Computed values

r2SCAN gives In5RhMg2 in P4/mmm, no. 123 a density ρ of 6.71 g/cm³, a formation energy with respect to competing phases of 96 meV atom⁻¹, a cohesive energy of the solid of 2.78 eV per atom and a DOS at EF of 0.37 per eV per atom.
r2SCAN+U+rVV10 predicts that Mn2CuO5 in C2/c, no. 15 has a density ρ of 5.50 g/cm³ and a formation energy with respect to competing phases of 83 meV atom⁻¹.
r2SCAN+rVV10 gives HgMgSe2 in I-42d, no. 122 a density ρ of 5.80 g/cm³, a formation energy with respect to competing phases of 36 meV atom⁻¹ and a cohesive energy of the solid of 2.82 eV per atom.
PBEsol predicts that Cu7Ge in Fm-3m, no. 225 has a density ρ of 9.16 g/cm³, a formation energy with respect to competing phases of 3 meV atom⁻¹ and a DOS at EF of 0.26 per eV per atom.
r2SCAN+rVV10 gives Mo3WSe8 in P-6m2, no. 187 a density ρ of 7.39 g/cm³, a formation energy with respect to competing phases of 0 meV atom⁻¹ and a cohesive energy of the solid of 4.72 eV per atom.
r2SCAN gives Ir2Bi2O7 in Fd-3m, no. 227 a density ρ of 11.00 g/cm³, a formation energy with respect to competing phases of -11 meV atom⁻¹, a cohesive energy of the solid of 4.60 eV per atom and a DOS at EF of 0.37 per eV per atom.
r2SCAN+rVV10 gives Sn2InI5 in I4/mcm, no. 140 a density ρ of 5.60 g/cm³, a formation energy with respect to competing phases of 12 meV atom⁻¹ and a cohesive energy of the solid of 2.62 eV per atom.
HSE06 gives TiCd7Hg8O16 in C2/m, no. 12 a density ρ of 8.69 g/cm³ and a formation energy with respect to competing phases of 58 meV atom⁻¹.
r2SCANh predicts that Cd4Ag7TlGe4S16 in P1, no. 1 has a density ρ of 4.90 g/cm³ and a formation energy with respect to competing phases of 28 meV atom⁻¹.
r2SCAN gives delta-MoN in P63mc a density ρ of 9.09 g/cm³, a formation energy with respect to competing phases of 32 meV atom⁻¹, a cohesive energy of the solid of 5.71 eV per atom and a DOS at EF of 0.34 per eV per atom. In the lab, MoN (phase not stated) shows a density of 9180 kg/m³.
r2SCAN predicts that 3R-Ni7La2 has a density ρ of 8.67 g/cm³, a formation energy with respect to competing phases of -1 meV atom⁻¹, a cohesive energy of the solid of 4.75 eV per atom and a DOS at EF of 0.66 per eV per atom. Experimentally, Ni7La2 (Ce2Ni7 type, P63/mmc) has a density of 8.36 g/cm³ (X-ray density, X-ray powder diffraction).
r2SCAN+rVV10 gives MgZnS2 in Pna21 a density ρ of 3.05 g/cm³, a formation energy with respect to competing phases of 38 meV atom⁻¹ and a cohesive energy of the solid of 3.71 eV per atom.
r2SCAN predicts that Co4La3Si4 in Immm, no. 71 has a density ρ of 6.30 g/cm³, a formation energy with respect to competing phases of 103 meV atom⁻¹, a cohesive energy of the solid of 5.03 eV per atom and a DOS at EF of 0.69 per eV per atom.
r2SCAN+rVV10 gives PtU8Sb8Te7 in I4mm, no. 107 a density ρ of 9.71 g/cm³, a formation energy with respect to competing phases of 82 meV atom⁻¹, a cohesive energy of the solid of 4.76 eV per atom and a DOS at EF of 0.64 per eV per atom.
r2SCAN predicts that ZnPt4Pd3 in C2/m, no. 12 has a density ρ of 16.22 g/cm³, a formation energy with respect to competing phases of 19 meV atom⁻¹, a cohesive energy of the solid of 4.76 eV per atom and a DOS at EF of 1.19 per eV per atom.
r2SCANh predicts that Sn4ScSr23O32 in Cmmm, no. 65 has a density ρ of 4.95 g/cm³ and a formation energy with respect to competing phases of 72 meV atom⁻¹.
r2SCAN predicts that IrNd2 in Pnma, no. 62 has a density ρ of 9.98 g/cm³, a formation energy with respect to competing phases of -3 meV atom⁻¹ and a DOS at EF of 0.72 per eV per atom.
r2SCAN gives ReWHf in Cmcm, no. 63 (no spin) a density ρ of 17.94 g/cm³, a cohesive energy of the solid of 7.56 eV per atom and a DOS at EF of 0.389 per eV per atom.
r2SCAN+rVV10 gives InPdSb in F-43m, no. 216 a density ρ of 8.52 g/cm³, a formation energy with respect to competing phases of 38 meV atom⁻¹, a cohesive energy of the solid of 3.69 eV per atom and a DOS at EF of 0.31 per eV per atom.
r2SCAN+rVV10 predicts that Sr2N in R-3m, no. 166 has a density ρ of 3.57 g/cm³, a formation energy with respect to competing phases of -94 meV atom⁻¹, a cohesive energy of the solid of 3.62 eV per atom and a DOS at EF of 0.29 per eV per atom. As measured, it has a density of 3.547 g/cm³ (X-ray).
r2SCAN predicts that CuErGe in P63mc, no. 186 has a density ρ of 9.24 g/cm³, a formation energy with respect to competing phases of -61 meV atom⁻¹ and a DOS at EF of 0.12 per eV per atom.
r2SCAN+rVV10 gives Re4InC14O14I3 in P-1, no. 2 a density ρ of 3.68 g/cm³, a formation energy with respect to competing phases of 291 meV atom⁻¹ and a cohesive energy of the solid of 5.88 eV per atom.
HSE06 gives Pr7ScNb8O32 in C2 a density ρ of 5.96 g/cm³ and a formation energy with respect to competing phases of 20 meV atom⁻¹.
r2SCAN gives InCu4Y in F-43m, no. 216 a density ρ of 8.22 g/cm³, a formation energy with respect to competing phases of -28 meV atom⁻¹, a cohesive energy of the solid of 3.99 eV per atom and a DOS at EF of 0.04 per eV per atom.